Calculated properties

compound, system, theory, remark, "absolute off-diagonal component of the surface stress tensor, with one axis along the 5.25 Å cell edge [N/m]"
isolated slab with 8 metal-atom layers built from bulk ferroelectric Pca21 Hf0.5Zr0.5O2 in the (011) orientation, "polar axis c, Hf and Zr in alternate planes, 1×2 cell, with 1 × (O²⁻ added on the positive face and O²⁻ taken off on the negative face) per 75 Å² cell", r²SCAN+rVV10, not checked against measurements, 0.31